First-principles data

| compound | case | functional | remark | result |
|---|---|---|---|---|
| clean anatase TiO₂(101) surface | ordered monolayer of the alcohol C12H26O (R-OH → RO* + H*, R = dodecyl, H* on a surface anion), 5.17 molecules/nm², 2 per cell | optB88-vdW on rev-vdW-DF2 geometries | this kind of calculation missed its lab check; such changes were mostly too negative; protons moved, so the layer isn't quite the equation's product | WF shift vs. uncoated substrate (flat-band vacuum-level step) -1.82 eV |
| bare α-Al2O3(0001) | ordered monolayer of the thiol C11H25NS (R-SH → RS* + H*, R = 11-aminoundecyl, H* on a surface anion), 5.11 molecules per nm², 1 per cell | rev-vdW-DF2 | this kind of calculation missed its lab check; such changes were mostly too negative | WF shift vs. uncoated substrate (flat-band vacuum-level step) 0.14 eV |
| bare (-111) surface of the monoclinic polymorph of HfO₂ | ordered monolayer of the carboxylic acid C13H26O2 (R-COOH → RCOO* + H*, R = dodecyl, H* on a surface anion), 4.58 molecules/nm², 2 per cell | optB88-vdW on rev-vdW-DF2 geometries | this kind of calculation missed its lab check; such changes were mostly too negative | WF shift vs. uncoated substrate (flat-band vacuum-level step) -1.52 eV |
| bare TiN(100) | ordered monolayer of the phosphonic acid C6H7O3P (R-PO(OH)2 → RPO3* + H2, R = phenyl), 3.74 molecules per nm², 1 per cell | optB88-vdW on rev-vdW-DF2 geometries | this kind of calculation missed its lab check; such changes were mostly too negative; noisy by about 0.05 eV | ΔΦ 0.41 eV |
| pristine Cu(100) | ordered monolayer of the thiol C8H18S (R-SH → RS* + ½ H2, R = octyl), 4.51 molecules/nm², 2 per cell | rev-vdW-DF2 | this kind of calculation missed its lab check; without the metal adatoms that real thiolates bind; such changes were mostly too negative | ΔΦ -1.92 eV |
| adsorbate-free Cu₂O(111) | ordered monolayer of the phosphonic acid C11H23O3P (R-PO(OH)2 → RPO3H* + H*, R = undec-10-enyl, H* on a surface anion), 3.23 molecules/nm², 1 per cell | r2SCAN+rVV10 on rev-vdW-DF2 geometries | this kind of calculation missed its lab check; such changes were mostly too negative; a non-stoichiometric surface may be more stable; includes a rearrangement of the surface | WF shift vs. uncoated substrate (flat-band vacuum-level step) -0.68 eV |
| pristine Mo(110) | ordered monolayer of the phosphonic acid C4H11O3P (R-PO(OH)2 → RPO3H* + ½ H2, R = butyl), 4.77 molecules/nm², 1 per cell | rev-vdW-DF2 | this kind of calculation missed its lab check; such changes were mostly too negative | ΔΦ -2.77 eV |
| pristine Co(0001) | ordered monolayer of the amine C18H39N (R-NH2 → RNH2*, R = octadecyl), 5.44 molecules/nm², 2 per cell | optB88-vdW on rev-vdW-DF2 geometries | this kind of calculation missed its lab check; such changes were mostly too negative; noisy by about 0.05 eV | ΔΦ -3.19 eV |
| bare W(110) | ordered monolayer of the carboxylic acid C3H6O2 (R-COOH → RCOO* + ½ H2, R = ethyl), 4.72 molecules per nm², 1 per cell | BEEF-vdW on rev-vdW-DF2 geometries | this kind of calculation missed its lab check; such changes were mostly too negative | ΔΦ -2.03 eV |
| pristine Ru(0001) | ordered monolayer of the thiol C11H24OS (R-SH → RS* + ½ H2, R = 11-hydroxyundecyl), 4.54 molecules/nm², 2 per cell | r2SCAN+rVV10 on rev-vdW-DF2 geometries | this kind of calculation missed its lab check; such changes were mostly too negative | ΔΦ -2.20 eV |
| bare Ag(111) | ordered monolayer of the phosphonic acid C18H39O3P (R-PO(OH)2 → RPO3H* + ½ H2, R = octadecyl), 3.47 molecules per nm², 1 per cell | BEEF-vdW on rev-vdW-DF2 geometries | this kind of calculation missed its lab check; such changes were mostly too negative | ΔΦ -0.41 eV |
| pristine Ta(110) | ordered monolayer of the carboxylic acid C9H18O2 (R-COOH → RCOO* + ½ H2, R = octyl), 3.72 molecules/nm², 2 per cell | BEEF-vdW on rev-vdW-DF2 geometries | this kind of calculation missed its lab check; such changes were mostly too negative; a carboxylate has bent over, and binds through its carbon too | ΔΦ -1.25 eV |